Simulation summary

wurtzite GaN, vacant N site, charge +2, spin 1/2, about C3v symmetry, nucleus: Ga with 3 N at 1.89 to 1.90 Å, with the most spin, mean of 3 alike by HSE06 (remark: this charge is never the stable one; the isotropic part lacks core polarization) -> isotropic ⁶⁹Ga hyperfine coupling a 68.2 MHz, axial ⁶⁹Ga hyperfine coupling b (A∥ = a + 2b) 27.5 MHz